We ran RPBE on r2SCAN geometries on Ru_Os in OsAl (#221) (remark: not checked against measurements) and found that its dissolution energy of Ru with elemental bulk Ru and Os as reference states is -0.53 eV. We ran HISS on a Si dangling bond (backed by two Si and one O) near the interface of Al2O3 on Si(001) (0.6 Å into the Si from interface 1, the upper (001) face of Si against Al2O3, total charge 0, reaction: Si-H + NH3 → Si-NH2 + H2) (remark: one path at one site in one model; the bonds that change differ from those named; not checked against measurements) and found that its Ea,fwd is 1.18 eV. When S_i in tungsten mononitride (#221) (S takes a site of N and pushes that atom out, under 1 bar each of H2S and H2, if no compound forms) is calculated with RPBE on rescaled r2SCAN geometries (remark: not checked against measurements; the lowest interstitial has a host atom off its site, which may take a high barrier to reach; in the undisturbed crystal it would dissolve less, bind to vacancies more strongly and perhaps move faster), the log10 of the sulfur solubility (atoms per host atom) at 100 °C is -48.6, the log10 of the sulfur solubility (atoms per host atom) at 400 °C is -28.0 and the log10 of the sulfur solubility (atoms per host atom) at 800 °C is -18.3. We ran LDA on perovskite BaZrO3 with 1 Zr for Ba and 1 Ba vacancy in 8 formula units (lowest arrangement found, stress-free, space group Pmm2, pseudocubic axes a ≤ b ≤ c) (remark: not checked against measurements; the cell is polar, so this may be a frozen ferroelectric's response; includes local shifts around the defects) and found that its polarization P from ionic displacements and formal charges is 23.1 μC/cm².